First-principles data

With MACE-MPA-0 (machine-learned potential), we obtain for Ag3Cu3Sn2 (space group Pm, No. 6) (remark: without LO-TO splitting) a highest Γ-point phonon frequency of 158 1/cm.